formula  space group  system  functional  remark  result
NiAgGa4  P4/mmm  -  MS2  -  density of states within about 0.2 eV of the Fermi energy 0.354 states/eV per atom
Cu4LiAl  C2/m  -1% uniaxial strain along [001]  HISS  doubtful: it relaxed to a cell whose proportions differ from the given one's by over 8%  density of states within about 0.2 eV of the Fermi energy 0.226 states/eV per atom; E_strain 0.300 meV/atom; σ (uniaxial, tension positive) -0.835 GPa
Mn₂Co₃Ni₅  P4/mmm  constrained to the Mn₂Pt₃Ni₅ lattice  optPBE-vdW  -  density of states within about 0.2 eV of the Fermi energy 1.267 states/eV per atom; spin polarisation of the electronic states near the Fermi level -71.59 %; largest single-site spin moment (m_max) 3.520 μ_B
TiWAlC  P3̄m1  constrained to the TiCrAlC lattice  rSCAN  -  density of states within about 0.2 eV of the Fermi energy 0.289 states/eV per atom